First-principles data

compound, space group, case, method, remark, result
V_O + H near the interface of a-Al2O3 on bixbyite In2O3(001), -, 0.0 angstroms inside the Al2O3 (amorphous) from interface 2, r2SCAN, one site in one model; includes a wider rearrangement of the stack; a lower structure may be missing; the passivant doesn't stay bonded at the defect; its depth differs with its charge; not checked against measurements, binding energy (positive if bound) relative to a free H atom (Fermi level at the CBM of bixbyite In2O3) 3.14 eV
glassy InGaZnO4, -, "In atom (neighbours O at 2.06, 2.18, 2.20, 2.21, 2.27 and 2.32 Å; nearest metal Ga at 3.08 Å; 6.27 Å from the defect) at an O vacancy holding one H (charge 0; as H on metal; the missing O was bonded to 3 In and 1 Zn; nearest metals Zn at 1.8 Å, In at 2.2 Å, In at 2.4 Å, In at 2.4 Å and Ga at 3.7 Å)", LAK on r2SCAN geometries, not checked against measurements; a learned potential made the glass; it may ionize in a larger cell; the isotropic part lacks core polarization; this form is never the stable one in HSE06, isotropic ¹¹⁵In hyperfine coupling 101 MHz; principal ¹¹⁵In hyperfine value (smallest in size) 98.0 MHz; principal ¹¹⁵In hyperfine value (middle in size) 98.0 MHz; principal ¹¹⁵In hyperfine value (largest in size) 107 MHz
W (wolfram), Im-3m, "free-standing (110) nanofilm (thickness 1.12 nm), slab of 5 atomic layers, ordered N adlayer (7 atoms/nm²) on the top surface, 300 K, transport along [001]", RPBE on rescaled r2SCAN geometries, not checked against measurements, ballistic conductance per width 12.1 G₀/nm; ballistic conductance per cross-sectional area 0.832 ×10¹⁵ S/m²; ratio to the bulk's ballistic conductance per area 0.923; ratio to the bulk's conductivity (at the same constant relaxation time) 0.622; ratio to the clean film's ballistic conductance (along the same crystal direction) 0.693
(21-31) twin in hcp Ru with Ni atoms at the boundary, -, "solute in place of Ru, solute density per area 1.07 nm⁻²", PBEsol + Landauer transport, the same calculation in r2SCAN missed its lab check on pure metals' clean boundaries; may not be converged, specific resistance added to the clean boundary's 0.022 fΩ m²; specific resistance 0.789 fΩ m²; mean electron reflection probability 54.4 %; Landauer conductance per area 0.6893 ×10¹⁵ S/m²
amorphous In-Zn-O with In:Zn = 5:1, -, "O atom (bonded to 2 In and 2 Zn; 3.72 Å from the defect) at an O vacancy holding two H (charge +2; as one H on metal and a hydroxyl; the missing O was bonded to 3 In; nearest metals In at 2.0 Å, In at 2.1 Å, In at 2.3 Å, Zn at 3.4 Å and In at 3.6 Å)", r2SCAN, "not checked against measurements; a learned potential made the glass; without the cell's charged background, about 0.2 eV higher per unit of positive charge; with the core hole its sign may differ", initial-state O 1s binding-energy shift (relative to its element's mean in the defect-free film) -0.23 eV; initial-state O 1s binding-energy shift (relative to the same atom without the defect) 0.24 eV
ferroelectric orthorhombic hafnium dioxide, -, "substitutional Ti impurity at the Hf site neighboring a H interstitial defect, charge -2, C1 symmetry, local vibrational mode: the highest of 3", PBEsol at r2SCAN's lattice, -, harmonic wavenumber 1524 cm-1
amorphous In-Ga-Zn-O (In:Ga:Zn = 1:1:4), -, "O atom (bonded to 1 Ga and 3 Zn; 3.31 Å from the defect) at an O vacancy with one H 3.8 Å away (charge -1; as H on metal; the missing O was bonded to 1 In, 1 Ga and 2 Zn; the metals nearest to the vacant site are Zn at 1.6 Å, In at 1.6 Å, Zn at 2.1 Å, Zn at 2.4 Å and Ga at 2.9 Å)", LAK on r2SCAN geometries, "such values missed their lab check; a learned potential made the glass; it may ionize in a larger cell; metals trap two of the electrons, and in HSE06 such forms are almost never as stable as charge +1; the sign means little, as η is near 1", quadrupole coupling C_Q of ¹⁷O -2.21 MHz
amorphous Ga-Zn-O with Ga:Zn = 5:1, -, "Ga atom (bonded to 5 O; 3.70 Å from the defect) at an O vacancy holding one H (charge -1; as H on metal; the missing O was bonded to 2 Ga and 1 Zn; nearest metals Ga at 1.6 Å, Ga at 1.6 Å, Zn at 2.3 Å, Ga at 2.9 Å and Ga at 3.1 Å)", r2SCAN, "not checked against measurements; a learned potential made the glass; metals trap two of the electrons; without the cell's charged background, about 0.2 eV higher per unit of positive charge; with the core hole its sign may differ", initial-state Ga 1s binding-energy shift (relative to its element's mean in the defect-free film) -0.27 eV; initial-state Ga 1s binding-energy shift (relative to the same atom without the defect) -0.15 eV
pristine Cu2O(111), -, "C atom (bonded to 3 H and C) of intact adsorbed EtOH, coverage 0.81 × 10¹⁴ cm⁻²", HSE06 ΔSCF on r2SCAN+rVV10 geometries, "not checked against measurements; another termination may be more stable; the surface is metastable, as it has a lower form; includes a rearrangement of the slab", core-level C 1s binding-energy shift (relative to C bonded to 3 H and C in gaseous EtOH) -0.32 eV
the reaction AlH(CH3)2* → AlH(CH3)* + CH3* on Al-terminated RuAl(100) precovered with 11.2 CO per nm², -, 1.07 nm² cell, harmonic transition-state theory on r2SCAN+rVV10//rev-vdW-DF2, "the same calculation in rev-vdW-DF2 missed its lab check on clean surfaces' barriers; an adsorbed state may be short-lived; the layer rearranges into a higher form than its reference, and a lower one may exist; the barrier may be too low, as DFT didn't follow the whole path", log10 of the forward rate constant in s⁻¹ (200 °C) -6.6; log10 of the forward rate constant in s⁻¹ (300 °C) -3.5; log10 of the forward rate constant in s⁻¹ (400 °C) -1.4
"Ge(110), with one H on each top Ge atom", -, "etch step (*Ge)(*GeH)GeF2 + F(g) → (*GeH)GeF3 + *Ge• (F• breaking the Ge-Ge back bond; once the site has reacted with 1 HF), 1.36 nm² cell", HSE06-D3(BJ)//r2SCAN+rVV10, not checked against measurements, reaction energy (from the separated reactants to the product) -3.35 eV
amorphous SiO2 surface at a coverage of 4.1 OH per nm², -, "N atom (in C2H6NSb; bonded to 2 C and Sb) of the adsorbed product of the step O-H* + O-Sb(NMe2)2* → (O)2Sb(NMe2)* + HNMe2 (earlier: Sb(NMe2)3 binds at O-H and loses NMe2 as HNMe2), coverage 0.69 × 10¹⁴ cm⁻²", HSE06 ΔSCF on r2SCAN+rVV10 geometries, "its lab check passed, but had no case like this; one small patch, and a learned potential made the glass; the surface is metastable, as it has a lower form; the product may have lower forms; less sure, as electrons probably drifted into a level that the hole pulls down", "core-level N 1s binding energy (from the vacuum level of the adsorbate-free surface, calibrated to one measured line) 403.91 eV"
AlN(10-10) with one NH2 adsorbed at each top-layer Al site and one H at each top-layer N site, -, "Cl atom (bonded to Al; accepting 2 H bonds from N) of intact adsorbed AlMe2Cl, coverage 1.08 × 10¹⁴ cm⁻²", HSE06 ΔSCF on r2SCAN+rVV10 geometries, not checked against measurements, core-level Cl 2p3/2 binding-energy shift (relative to Cl bonded to Al in gaseous AlMe2Cl) -2.39 eV
interstitial H near the interface of pseudomorphic Si on Si0.75Ge0.25(001), -, "2.7 Å into Si0.75Ge0.25 from interface 1, Si coordination 2 (charge +1) and 1 (charge -1)", HSE06, one site in one model; shallow levels aren't counted, stable charge with the Fermi level at the VBM of Si0.75Ge0.25 1 e; stable charge with the Fermi level at the CBM of Si0.75Ge0.25 -1 e
the reaction NH3* → NH2* + H* on Rh(111) precovered with 9.9 CO per nm², -, 1.01 nm² cell, rev-vdW-DF2, not checked against measurements, reaction energy (each species adsorbed separately) 1.11 eV
IrAl, Pm-3m, "Ag migration by the vacancy mechanism, on Ir's site, paired with a vacancy of Ir", r2SCAN, not checked against measurements; the ideal crystal is unstable in this method, solute-vacancy binding energy (positive if they attract) -0.12 eV